DFT results

Formula & Symmetry & Method & Remark & E$_f$ [eV per atom] \\
\hline
RuNb$_3$C$_2$N$_2$ & P3m1, no. 156 & GGA-PBEsol & - & -0.47 \\
SbB$_3$P$_3$As & Cm, no. 8 & LAK & doubtful: it includes the strain energy of another functional's geometry & 0.18 \\